Computed values

compound, symmetry, theory, result
(210)-oriented intermetallic NaBaPd surface, Pnma, r²SCAN, E_vac − EF 2.6 eV
intermetallic TaRh4In3, Pmmn, PBEsol, formation energy per atom -0.5 eV/atom
ordered Mg0.75Zn0.25O, C2/m, evGW0 from r²SCAN, smallest direct gap from eigenvalue self-consistent GW0 5.81 eV
intermetallic ScCu4Al, F-43m, r²SCAN, formation energy per atom -0.3 eV/atom
scandium rhodium germanide ScRhGe, P-62m, r²SCAN, G 79 GPa; E 202 GPa
Ag11AlTcO4(PO4)3, P1, r²SCAN, bulk modulus B 60 GPa
cadmium beryllium telluride CdBe4Te5, Imm2, r²SCAN+rVV10, volume 24 Å3/atom
potassium mercury telluride K2HgTe, P4/mmm, r²SCAN, total magnetic moment per atom 0.0 μ_B/atom
(10-2)-oriented Sb3AsS4Br4 surface, P1, r²SCAN+rVV10, surface energy 0.2 J m-2
CsCu6O8, Immm, r²SCAN, volume 22 Å3/atom
ordered Ga0.5Al0.5Sb0.5As0.5, I212121, HSE06, theoretical lowest direct bandgap 1.53 eV; theoretical fundamental gap including spin–orbit effects 1.24 eV
ordered InSb0.125As0.875, F-43m, HSE06+D3, volume 28 Å3/atom